DFT results

C17H13AgClN3S [P-1] by r²SCAN+rVV10 → H 1s PDOS per atom integrated over occupied states 0.7, occupied H 1s band centre relative to the VBM -6.15 eV, S 3p PDOS per atom integrated over occupied states 3.8, occupied S 3p band centre relative to the VBM -4.07 eV, Cl 3p PDOS per atom integrated over occupied states 5.7, occupied Cl 3p band centre relative to the VBM -1.99 eV
Ga3Ru2La3 [C2/m] by r²SCAN → La 5d PDOS per atom integrated over occupied states 2.1, occupied La 5d band center relative to the Fermi level -2.13 eV, La 4f PDOS per atom integrated over occupied states 0.2, occupied La 4f band center relative to the Fermi level -1.33 eV, Ru 4d PDOS per atom integrated over occupied states 7.4, occupied Ru 4d band center relative to the Fermi level -2.11 eV
SnGaRbF6 [P3] by r²SCAN → Sn 5s PDOS per atom integrated over occupied states 1.7, occupied Sn 5s band centre relative to the VBM -2.90 eV, Sn 5p PDOS per atom integrated over occupied states 0.8, occupied Sn 5p band centre relative to the VBM -3.35 eV, F 2p PDOS per atom integrated over occupied states 5.6, occupied F 2p band centre relative to the VBM -3.28 eV
InCu3Rb2F12 [C2/m] by r²SCAN → Rb 4p PDOS per atom integrated over occupied states 6.0, occupied Rb 4p band center relative to the Fermi level -9.75 eV, Cu 3d PDOS per atom integrated over occupied states 8.9, occupied Cu 3d band center relative to the Fermi level -3.30 eV, In 5s PDOS per atom integrated over occupied states 0.4, occupied In 5s band center relative to the Fermi level -6.81 eV